| Formula | Space group | Case | Method | Remark | Result |
|---|---|---|---|---|---|
| Al_Hf in the a-HfO$_2$/a-SiO$_2$ stack between TiN(001) contacts with 1.7 excess O per nm² | - | 5.8 Å from the electrode's outer plane at interface 1 (with the amorphous HfO2), in the amorphous HfO2, at a site bonded to 7 O, 8.6×10¹³ per cm² | LAK | one site in one model; the charge is unsure | charge state at the electrode Fermi level -1 e |
| Zn+Ge co-substituted AlN in the zinc blende structure (cation site fractions: Zn 8.33%, Ge 8.33%) | - | stress-free, one quasi-random Al40Zn4Ge4N48 cell | GGA-PBEsol | not checked against measurements | energy relative to the wurtzite-type (B4) structure 13.6 meV per formula unit |
| (111) surface of BaF$_2$ | - | reaction Ba* + NH3(g) → Ba(NH3)* at a top Ba atom (originally bonded to 7 F), 1.48 nm² cell | RPBE//r2SCAN+rVV10 | not checked against measurements | reaction energy for uptake of the ligand -0.22 eV |
| bare RuAl(110) | - | ordered monolayer of the thiol C11H25NS (R-SH → RS* + ½ H2, R = 11-aminoundecyl), 3.99 molecules per nm², 1 per cell | BEEF-vdW on rev-vdW-DF2 geometries | not checked against measurements; r2SCAN+rVV10's magnetism here may be an artefact | ΔE$_{rxn}$ per molecule (vs uncoated surface + gas, negative if favourable) -2.55 eV; surface work function prior to functionalisation 4.91 eV |
| gaseous RuO(OH)2 | - | name: dihydroxooxoruthenium | binary-encounter-Bethe (BEB) theory on G0W0 levels//ωB97X-D3(BJ) | not checked against measurements; a ground state's spin is unsure | electron-impact TICS at 70 eV 10.9 Å²; electron-impact TICS at 100 eV 11.1 Å²; electron-impact TICS at 200 eV 9.45 Å²; electron-impact TICS at 500 eV 5.90 Å²; electron-impact TICS at 1000 eV 3.67 Å² |
| antipolar orthorhombic (Pbca) ZrO2 with Sc on 6.25% of the cation sites and H on 3.12% of the anion sites | - | stress-free, one quasi-random Zr30Sc2O62H2 cell | GGA-PBEsol | not checked against measurements | minimum pseudocubic lattice parameter 5.018 Å; length of the middle pseudocubic axis 5.073 Å; largest of the three pseudocubic cell lengths 5.238 Å |
| interstitial O in the near-interface region of the Al$_2$SiO$_5$/GaN(0001) system | - | 1.3 Å into the amorphous Al2SiO5 from interface 2, the N face, (000-1), of GaN against Al2SiO5, bonded to 2 Al + 1 Si at charge +2, bonded to 3 Al at charge -2 | HSE | one site in one model; the defect moves or rebonds away from this site | net spin polarization N↑ − N↓ in charge state 0 0.00 Bohr magnetons; shortest interatomic distance from the O atom to a bonded neighbour, Si, charge state 0 1.617 Å; intrinsic atomic orbital (IAO) partial charge of O in charge state 0 -0.89 e |
| amorphous In-Ga-Zn oxide (In:Ga:Zn = 1:1:2) | - | O atom (of a hydroxyl; neighbours Zn at 1.98 Å (which has 4 O), In at 2.27 Å (5 O), In at 2.31 Å (5 O); H at 0.988 Å; 0.99 Å from the defect) at two interstitial H from a split H2 (charge 0; as one H on metal and a hydroxyl; the metals nearest to either H are Zn at 1.6 Å, Zn at 2.5 Å, In at 2.6 Å, In at 2.6 Å and In at 2.8 Å) | HSE06 on r2SCAN geometries | such values missed their lab check; a learned potential made the glass | electric quadrupole coupling constant C_Q of the O-17 nucleus -4.66 MHz; asymmetry parameter η of the electric field gradient tensor 0.30 |
| polar orthorhombic (Pca21) Hf0.5Zr0.5O2 with Sr on 6.25% of the cation sites and Ta on 12.5% of the cation sites | - | stress-free, one quasi-random Hf13Zr13Ta4Sr2O64 cell, uniform polarization reversal with the polar and spacer layers swapping roles | HSE06 on r2SCAN+rVV10 geometries | not checked against measurements; may be too low, as this method's own top may lie elsewhere; another path to the same state is lower | barrier height for polarization switching 17.9 meV per formula unit |
| MoSi$_2$ deposited by thermal ALD (MoO$_2$Cl$_2$ pulse, then Si$_2$Cl$_6$ pulse, then H$_2$ pulse) on Mo/Si-terminated tetragonal MoSi$_2$(110) | - | doses: 10 Pa for 2 s then 100 Pa for 10 s then 100 Pa for 10 s, with 5 s purges | a mean-field microkinetic model on optB88-vdW//rev-vdW-DF2 (worse than guessing on published processes) | this model missed its lab check; some by-products' volatility is assumed; self-limited growth, with solid SiO2 favoured | net Mo gain per ALD cycle at a substrate temperature of 300 °C 0.20 atoms/nm²; net Si gain per ALD cycle at a substrate temperature of 300 °C 0.40 atoms/nm²; net Mo gain per ALD cycle at a substrate temperature of 400 °C 1.7 atoms/nm²; net Si gain per ALD cycle at a substrate temperature of 400 °C 3.5 atoms/nm² |
| the aqueous cleavage of the Ge-N bond of GeF3-NH2 (a cluster model of the oxidised surface of a nitride of Ge) by F⁻ | - | 3 further explicit waters, etchant at 1 mol/L, associative path | ωB97M-V/SMD//B3LYP-D4 | this method missed its lab check | electronic energy of the fourth transition state relative to the separated reactants (Ge-F forms) -117.0 kJ/mol; electronic energy of INT4 (adduct) relative to the separated reactants -188.5 kJ mol⁻¹; ΔE$_{el}$(TS5, Ge–N cleavage) vs. separated reactants -107.0 kJ mol⁻¹; product complex (PC) electronic energy relative to infinitely separated reactants -177.6 kJ mol⁻¹ |
| Co | P63/mmc | in uniaxial strain normal to (11-20), lateral lattice held | GGA-PBEsol | past the first instability in PBEsol | σ$_{true}$ at 60% tensile strain 33.6 GPa |
| A-La$_2$O$_3$ | - | lanthanum-site antimony (Sb$_{La}$), net spin 0 μB at charge +2 and 1 μB at charge +1, in a metastable form at charge +1 | HSE06 + one-dimensional multiphonon theory | one charge is never the lowest (negative U); one vibration describes it poorly; the host also self-traps holes; depends on where the coupling is taken; such values missed their lab check badly, and real capture can be far faster | direct multiphonon hole capture cross-section at 300 K, charge state +1 1.2e-19 cm²; direct multiphonon hole capture cross-section at 150 K, charge state +1 9.9e-21 cm²; direct multiphonon hole capture cross-section at 450 K, charge state +1 6.2e-19 cm²; hole capture coefficient C$_p$ at 300 K by direct multiphonon capture, initial charge state +1 9.2e-13 cm³/s; thermal activation energy of σ$_p$ near 300 K, hole capture by the defect in charge state +1 0.10 eV |
| gas-phase reaction [Cu(Me-amd)]2 → 2 Cu(Me-amd) | - | Me-amd: N,N'-dimethylacetamidinato | a collision-limit estimate on CCSD(T)//PBE0-D3(BJ) | not checked against measurements | upper-bound log10 k(p→∞) at 200 °C, with k in s⁻¹ -27.3 |
| titanium aluminum nitride Ti$_2$AlN | P6$_3$/mmc, #194 | platinum diffusion by exchange with a vacancy, on Al's site, paired with a vacancy of Al | r²SCAN | this method missed its lab check; diffusion in real samples may be far faster | diffusion activation energy at the equilibrium vacancy concentration, bulk Al reference 4.07 eV |
| reaction Rh(EtCp)(chd)* → Rh(chd)* + (EtCp)* on Rh(111) precovered with 10.2 H per nm² | - | 1.57 nm² cell, chd: 1,3-cyclohexadiene | harmonic transition-state theory on optB88-vdW//rev-vdW-DF2 | the same calculation in rev-vdW-DF2 missed its lab check on clean surfaces' barriers; DFT didn't follow the whole path; the saddle is mainly another motion than the bond's breaking; may be too fast, as any rise to the separated fragments isn't counted | decadic logarithm of the forward rate coefficient in s⁻¹ at 200 °C 6.5; decadic logarithm of the forward rate coefficient in s⁻¹ at 300 °C 7.4; decadic logarithm of the forward rate coefficient in s⁻¹ at 400 °C 8.1 |